Simulation summary

- GdFeO3-type TiLaO3, (001) plane strained biaxially by -1.5%: DFT (PBEsol) (remark: doubtful: the average over energy may be far from the value at the Fermi level itself, and can even change the other way) DOS near EF (about ±0.4 eV) 0.427 states/eV per atom
- Sn2ZnCdSb4 (Ama2): DFT (PBE) DOS near EF (about ±0.4 eV) 0.193 states/eV per atom, relative energy vs. I-4 ordering 22.82 meV atom⁻¹
- Ni, alternating spin-up and spin-down (111) planes: DFT (PBEsol) (remark: doubtful) DOS near EF (about ±0.4 eV) 2.078 states/eV per atom
- RuTiW2O8 (Pm), (001) plane strained biaxially by +1%: DFT (PBE) DOS near EF (about ±0.4 eV) 0.428 states/eV per atom, strain energy Es 1.909 meV atom⁻¹, ⟨σ∥⟩ (tension positive) 2.647 GPa
- VMo2N3 (Cmc21): DFT (r2SCAN) DOS near EF (about ±0.4 eV) 0.462 states/eV per atom
- AlCuAg2 (Cm), Cm site ordering, fraction of unlike pairs = 50%: PBEsol+D3 DOS near EF (about ±0.4 eV) 0.266 states/eV per atom
- PtSSe (P1): DFT (LDA) DOS near EF (about ±0.4 eV) 0.206 states/eV per atom
- Nb7TaN8 (Fmm2), uniaxial [001] strain of -1%: DFT (PBEsol) (remark: doubtful: the average over energy may be far from the value at the Fermi level itself, and can even change the other way) DOS near EF (about ±0.4 eV) 0.119 states/eV per atom
- VHfN2 (P3m1): DFT (r2SCAN) DOS near EF (about ±0.4 eV) 0.542 states/eV per atom
- Ge6SiC5 (Cm): DFT (PBEsol) DOS near EF (about ±0.4 eV) 0.207 states/eV per atom
- Cr2WNbN2 (P4/nmm), P4/nmm site ordering, fraction of unlike pairs = 0%: DFT (PBEsol) DOS near EF (about ±0.4 eV) 0.478 states/eV per atom
- ZrHfAs4 (Pmn21), (100) plane strained biaxially by -3%: revPBE DOS near EF (about ±0.4 eV) 0.174 states/eV per atom, strain energy Es 23.74 meV atom⁻¹, ⟨σ∥⟩ (tension positive) -6.534 GPa